Simulation summary

At the DFT (PBEsol) level, Cr2C (R-3m) shows a DOS near EF (about ±0.4 eV) of 0.872 states/eV per atom.
According to r2SCAN meta-GGA, a thin (010)-oriented layer of Ru3Ga2Al (≈13-Å-thick layer, film plane {110} in the underlying cubic frame) has a DOS near EF (about ±0.2 eV) of 0.940 states/eV per atom.
At the HSE06 hybrid DFT level, Ag substituting for Cu in Ca3Ni4Cu4 (I-42m) (1 in 12) shows a DOS near EF (about ±0.4 eV) of 0.276 states/eV per atom.
At the r2SCAN meta-GGA level, Hf_Sc (next to 4 Cu, 7 Ga and 4 Sc) in Sc3Cu2Ga3 (Cmcm, no. 63) (on 1 of 18 sublattice sites) shows a unit-cell parameter a of 4.113 angstrom, a b-axis lattice constant of 9.863 angstrom, a unit cell dimension c of 13.59 angstrom, an average of the 15 shortest interatomic distances from the doping site of 3.083 angstrom and a per-atom volume change ΔV/V0 of -0.324 %.
At the r²SCAN-L level, YGaGe (P3m1) shows a DOS near EF (about ±0.4 eV) of 0.190 states/eV per atom.
At the PET-OMat-S (machine-learned potential) level, Ni substituting for W in delta-WN (P-6m2) (1 in 18) shows an energy of substitution of -0.7 eV.
According to HISS, Ca4Al3GaAs4O4 (Cm, no. 8) has a calculated electronic band gap of 2.8 eV.
At the HSE06 hybrid DFT level, Ni_Co in B2 cobalt monoaluminide (on 1 of 16 sublattice sites) shows a DOS near EF (about ±0.4 eV) of 0.277 states/eV per atom.
At the r2SCAN meta-GGA level, Hg substituting for Zn (site 5 of 5) in CdZn5Se4Te2 (Cm) (1 in 15) shows an energy of substitution of 1.1 eV.
At the optB86b-vdW level, Cu2ZnAl2 (Pmmn, no. 59) (remark: doubtful: it includes the strain energy of another functional's geometry) shows a heat of formation of -0.1 eV/atom.
At the WC level, Zn_Ga (next to 4 Cu, 4 Ga and 2 Pd) in Pd2Cu3Ga8 (Cmmm, no. 65) (on 1 of 16 sublattice sites) shows a DOS near EF (about ±0.4 eV) of 0.310 states/eV per atom.
According to WC, the (010) YAsSe surface (Pnma, no. 62) (5.8 Å thick film) has an electron work function of 4.7 eV.
According to HSE06 hybrid DFT, Al5GaNP3As2 (Pm, no. 6) (remark: doubtful: it includes the strain energy of another functional's geometry) has a mixing energy relative to Ga6NP3As2 and Al6NP3As2 in the Pm structure of 16.38 meV/atom.
At the SevenNet-0 (machine-learned potential) level, CaAgCu4 (I-4m2, no. 119) shows a volume per atom of 15 A^3/atom.
According to r2SCAN meta-GGA, Ni_Pb in rocksalt lead sulphide (on 1 of 16 sublattice sites) has a net spin magnetisation per cell of 2 μ_B and a largest atomic spin magnetic moment of 1.395 μ_B.
At the r2SCAN meta-GGA level, a neutral P vacancy (site 6 of 6) in InGa3Al2P6 (Pmm2) (24-atom cell, from the pure elements) shows an E_form of 3.9 eV.